First-principles data

When a free-standing 0.92 nm thick (111) film of CoSi2 (Fm-3m) (9 atomic layers, both faces Si-terminated and cut 0.77 Å above the next Co layer) is calculated with PBEsol on rescaled r2SCAN geometries (remark: this method missed its lab check on elements' work functions), the work function is 5.24 eV. We ran RPBE//r2SCAN+rVV10 on O/TiN(100) with 1.4 O atoms nm⁻² adsorbed on the originally clean surface (surface unit cell of 0.71 nm²) (remark: a rebuilt layer, which a real surface needn't reach) and found that its work function is 4.04 eV and its change in work function from the unmodified surface is 1.41 eV. We ran RPBE on rescaled r2SCAN geometries on a free-standing (100) slab, 0.89 nm thick, of Cu (Fm-3m) (thickness of 5 atomic planes) (remark: this method missed its lab check on elements' work functions) and found that its work function is 4.24 eV. When H adsorbed on clean Al(100), coverage 12.6 nm⁻² (surface unit cell of 1.27 nm²) is calculated with r2SCAN+rVV10 (remark: this method missed its lab check on level shifts), the work function is 4.25 eV and the change in work function from the unmodified surface is -0.17 eV. When an adlayer of atomic F on Mo/N-terminated β-Mo2N(001) (1.08 nm² cell) is calculated with rev-vdW-DF2 (remark: the surface itself rearranges; may be far too high, as forms that rebuild the surface were set aside), the work function (22.2 per nm²) is 7.40 eV and the mean Bader charge per adsorbate (22.2 per nm²) is -0.55 e. We ran r2SCAN meta-GGA on a free-standing 1.71 nm thick (100) film of PtAl (P213) (14 atomic layers, both faces Al/Pt-terminated and cut 0.92 Å above the next Al/Pt layer) (remark: this method missed its lab check on elements' work functions) and found that its work function is 4.46 eV. We ran r2SCAN+rVV10 on a full inhibitor layer of butanal (bound by butanal → C4H7O* + ½ H2) on clean (0001) facet of Co (1.47 nm² periodic slab, molecular surface concentration 6.1 nm⁻²) and found that its work function is 3.51 eV. We ran r2SCAN+rVV10 on a coherent epitaxial Al film on Ag(100) (3 monolayers) and found that its work function is 4.50 eV, its shortest distance from the first layer to substrate Ag is 2.80 Å, its Bader charge per atom of the first layer is 0.36 e and its magnitude of the top layer's Hirshfeld spin moment per atom is 0.00 μB. When the rhodium (211) surface with adsorbed NH2 (1.07 nm² surface supercell) is calculated with rev-vdW-DF2 (remark: the surface itself rearranges; at best metastable in rev-vdW-DF2), the work function (17.8 per nm²) is 3.57 eV and the mean Bader charge per adsorbate (17.8 per nm²) is -0.30 e. When one W atom on free-standing pristine graphene, at 2% biaxial tension (adsorbed state, 72-atom supercell of the sheet) is calculated with r2SCAN+rVV10, the work function (on the atom's side) is 4.24 eV. We ran rev-vdW-DF2 on CO adsorbed on Si-terminated tetragonal WSi2(112) (1.24 nm² surface supercell) (remark: the surface itself rearranges; at best metastable in rev-vdW-DF2; lies above a mixture of thinner and denser layers in rev-vdW-DF2) and found that its work function (9.6 per nm²) is 6.15 eV and its mean Bader charge per adsorbate (9.6 per nm²) is -0.62 e. We ran rev-vdW-DF2 on an adlayer of atomic F on Ni/Si-terminated NiSi(010) (axes b < a < c) (1.16 nm² cell) (remark: the surface itself rearranges) and found that its work function (10.4 per nm²) is 6.33 eV and its mean Bader charge per adsorbate (10.4 per nm²) is -0.83 e.